Calculated properties

r2SCAN+rVV10 gives the P4/nmm CuMnAs (100)/Pmn2$_{1}$ Cu$_{3}$AsS$_{4}$ (010) interface a d$_{min}$ (film–substrate) of 2.30 angstrom and an interfacial dipole of -0.554 eV. r2SCAN+rVV10 gives the Fm$\bar{3}$m Co (110)/Fd$\bar{3}$m C (110) interface, coincidence cell 3 a d$_{min}$ (film–substrate) of 2.06 angstrom. r2SCAN+rVV10 predicts that P41212 SiO2(001) on P2/c ScNbO4(110), fit 2 has a d$_{min}$ (film–substrate) of 1.63 angstrom. r2SCAN+rVV10 predicts that the Fm$\bar{3}$m Au (111)/Fm$\bar{3}$m Na$_{2}$Te (111) interface has a d$_{min}$ (film–substrate) of 2.94 angstrom and an interfacial dipole of 2.17 eV. r2SCAN+rVV10 predicts that the P6/mmm YCu$_{5}$ (10$\bar{1}$0)/P6$_{3}$mc AlN (10$\bar{1}$0) interface, coincidence cell 2 has a d$_{min}$ (film–substrate) of 2.24 angstrom and an interfacial dipole of -0.473 eV. r2SCAN+rVV10 predicts that Pm-3n V3Si(100) on Fm-3m CaO(100) has a d$_{min}$ (film–substrate) of 1.94 angstrom and an interfacial dipole of 2.34 eV. r2SCAN+rVV10 predicts that the P4/mmm CoPt (100)/P4$_{2}$/mnm SnO$_{2}$ (100) interface has a d$_{min}$ (film–substrate) of 2.04 angstrom. r2SCAN+rVV10 gives Pm-3m FeCo(110) on P-3m1 MgO2H2(0001) a d$_{min}$ (film–substrate) of 2.47 angstrom and an interfacial dipole of 1.01 eV. r2SCAN+rVV10 gives P6222 NbSi2(10-11) on P63mc AlN(10-10) a d$_{min}$ (film–substrate) of 1.79 angstrom and an interfacial dipole of 0.669 eV. r2SCAN+rVV10 gives the Pm$\bar{3}$m FeCo (110)/C2/m Y$_{2}$Si$_{2}$O$_{7}$ (110) interface a d$_{min}$ (film–substrate) of 2.02 angstrom and an interfacial dipole of 1.61 eV. r2SCAN+rVV10 gives the Fm$\bar{3}$m ScSb (100)/P6$_{3}$/mmc InGaO$_{3}$ (11$\bar{2}$0) interface a d$_{min}$ (film–substrate) of 2.08 angstrom and an interfacial dipole of 0.567 eV. r2SCAN+rVV10 gives the Pbcn V$_{2}$C (110)/Cmcm SnSe (111) interface a d$_{min}$ (film–substrate) of 2.50 angstrom and an interfacial dipole of -0.406 eV. r2SCAN+rVV10 gives the P6$_{3}$/mmc Ta$_{2}$AlC (0001)/P6$_{3}$mc AlN (0001)A interface a d$_{min}$ (film–substrate) of 2.07 angstrom and an interfacial dipole of 0.0916 eV. r2SCAN+rVV10 gives the Pnnm Pd$_{2}$B (110)/P4$_{2}$/mnm SnO$_{2}$ (110) interface, coincidence cell 2 a d$_{min}$ (film–substrate) of 2.20 angstrom and an interfacial dipole of -1.91 eV. r2SCAN+rVV10 gives Fm-3m Au(111) on F-43m AlSb(111)A, fit 2 a d$_{min}$ (film–substrate) of 2.55 angstrom and an interfacial dipole of 1.24 eV. r2SCAN+rVV10 gives the Fm$\bar{3}$m Pt (111)/C2/m HgCdO$_{2}$ (11$\bar{1}$) interface a d$_{min}$ (film–substrate) of 2.07 angstrom and an interfacial dipole of 1.08 eV.